Calculated properties

crystal	space group	case	method	remark	result
AgMg₄Sc₃	P4/mmm, #123	(110) facet, 7.4 Å film	HISS	doubtful: it includes the strain energy of another functional's geometry	surface energy 1.11 J/m2
Ti3Zn2O	P4132	(001) surface, 5.1 Å film	HSE06	-	density of states within about 0.2 eV of the Fermi level 0.556 states/eV per atom
AlMn₂	I4/mmm, #139	(101) facet, 10.5 Å film	rMS-RPBEl	doubtful	density of states within about 0.2 eV of the Fermi level 1.067 states/eV per atom
O1-NiO₂	P3̄m1, #164	Ti substituting for Ni (Ti_Ni), 1 in 9	optB88-vdW	-	theoretical widest gap near the Fermi level 0.640 eV; theoretical gap between filled and empty levels 0.640 eV
C40 NbSi₂	P6₂22, #180	Sc substituting for Nb (Sc_Nb), 11.1% Sc	SCAN	-	density of states within about 0.4 eV of the Fermi level 0.278 states/eV per atom
CaMnF6	C2/m	-	HSE06	-	theoretical band gap 5.60 eV
CaCu₃Ge₃O₁₂Si	R3̄, #148	-	GAM	-	energy of formation -1.28 eV/atom
Ti2CrCo	P4/mmm	neutral Co vacancy, 32-atom cell	r2SCAN	-	density of states within about 0.4 eV of the Fermi level 0.723 states/eV per atom; spin polarisation near the Fermi level -38.83 %; net spin moment of the cell 10.7 μB; largest spin moment on one atom 2.005 μB